When the C_N defect in Y₂ScN₃ (No. 164) (Wyckoff 2d, x = 1/3, y = 2/3, z = 0.85) is calculated with r2SCAN with HSE06 band edges, the unpaired-spin count for q = +3 is 0.00, the unpaired-spin count for q = 0 is 1 and the unpaired-spin count for q = -1 is 0.00.